Computed values

When KTlCdHfS₄ (I222, No. 23) is calculated with TASK, the electron effective mass is 0.87 electron masses.
When AlO (Imm2, No. 44) (-3% (010) biaxial strain) is calculated with TASK (remark: doubtful), the electron effective mass is 0.56 electron masses.
We ran DFT-r2SCAN on CaPAsO₆ (P312, No. 149) (lattice parameters set to CaSbAsO₆ values) and found that its electron effective mass is 0.47 electron masses.
We ran DFT-r2SCAN on Ba₂Bi₂O₇ (C2/m, No. 12) and found that its electron effective mass is 0.62 electron masses.
We ran DFT-r2SCAN on MgAgGaSe₃ (Cm, No. 8) and found that its electron effective mass is 0.14 electron masses.
We ran PBEsol+D3(BJ) on CuCN (P6mm, No. 183) (remark: doubtful: it relaxed to a cell whose proportions differ from the given one's by over 8%) and found that its electron effective mass is 0.24 electron masses.
We ran DFT-PBEsol on Ba5BiPO2 (Cm) and found that its electron effective mass is 0.73 electron masses.
When Hg₂Zn₅S₇ (I4̄m2, No. 119) (-1% (001) biaxial strain) is calculated with DFT-PBEsol, the electron effective mass is 0.13 electron masses.
When SiI₃At (Pmn2₁, No. 31) (under 4 GPa pressure) is calculated with mTASK, the electron effective mass is 0.58 electron masses.
When CTe₂ (Pbcn, No. 60) (+2.4% biaxial strain parallel to (001), zero out-of-plane strain) is calculated with rVV10 (remark: doubtful), the electron effective mass is 0.70 electron masses.
We ran r²SCAN+D4 on BiSCl (Pnma, No. 62) (lattice parameters set to BiSBr values) and found that its electron effective mass is 0.72 electron masses.
We ran GLLB-SC on Sr₂HfS₄ (Pbam, No. 55) and found that its electron effective mass is 0.65 electron masses.
We ran DFT-PBEsol on Zn₃SSeTe (Imm2, No. 44) and found that its electron effective mass is 0.11 electron masses.
When Mg₂PbZnTe₄ (Pm, No. 6) (lattice parameters set to Mg₂HgZnTe₄ values) is calculated with GLLB-SC, the electron effective mass is 0.24 electron masses.
We ran TASK on PbMgZnSe₃ (P3m1, No. 156) and found that its electron effective mass is 0.84 electron masses.
We ran r²SCAN+D3(BJ) on O1-NiO2 (P-3m1) (+2.25% shear strain between [11-20] and [1-100]) (remark: doubtful) and found that its electron effective mass is 0.79 electron masses.
We ran r²SCAN+D3(BJ) on In2SSeTe (Pm) and found that its electron effective mass is 0.15 electron masses.
When ScHSSe (Cmc2₁, No. 36) (+3% (010) biaxial strain) is calculated with r²SCAN+D3(BJ), the electron effective mass is 1.04 electron masses.
We ran WC on MgHgGe₂P₄ (I4̄, No. 82) and found that its electron effective mass is 0.10 electron masses.
We ran PBEsol+U on SrZnYTaO₆ (F4̄3m, No. 216) and found that its electron effective mass is 0.73 electron masses.
We ran DFT-r2SCAN on Mg2Cd2HgTe5 (Cm) (+1% biaxial strain in the (001) plane) and found that its electron effective mass is 0.13 electron masses.
When In2Al4As5Sb (P3m1) (+1% biaxial strain in the (0001) plane) is calculated with DFT-PBEsol, the electron effective mass is 0.07 electron masses.
When CdHgZn₂S₄ (Ama2, No. 40) is calculated with N12, the electron effective mass is 0.15 electron masses.
When Rb₂LaYO₄ (P2/m, No. 10) is calculated with mBJ (remark: doubtful), the electron effective mass is 3.56 electron masses.
When KAg₃ZrSe₂S₂ (Cmm2, No. 35) (+3% (001) biaxial strain) is calculated with DFT-PBEsol, the electron effective mass is 0.28 electron masses.
We ran DFT-r2SCAN on rhombohedral KNbO₃ (R3m, No. 160) and found that its electron effective mass is 0.79 electron masses.
When Mg₂Hg₃Zn₂Se₇ (R3m, No. 160) is calculated with DFT-r2SCAN, the electron effective mass is 0.07 electron masses.
When NaHCl₂ (Pnnm, No. 58) (uniaxial [010] strain of +4.5%) is calculated with vdW-DF-cx, the electron effective mass is 0.43 electron masses.
When YSc₂In₂N₅ (R3m, No. 160) (uniaxial [0001] strain of +0.5%) is calculated with DFT-PBEsol, the electron effective mass is 0.35 electron masses.
When LaHfNO₂ (Pmma, No. 51) is calculated with DFT-PBEsol, the electron effective mass is 0.51 electron masses.
We ran DFT-HSE06 on AgGaS₂ (P3m1, No. 156) (uniaxial [112̄0] strain of +1.5%) (remark: doubtful: the cells may differ in a second way, such as a distortion that only some of them made, so their differences needn't come from the stated change) and found that its electron effective mass is 0.40 electron masses.
When Y₃LuS₄Te₂ (P1̄, No. 2) (P1̄ configuration, 43% heteroatomic pairs) is calculated with DFT-PBEsol (remark: doubtful), the electron effective mass is 0.72 electron masses.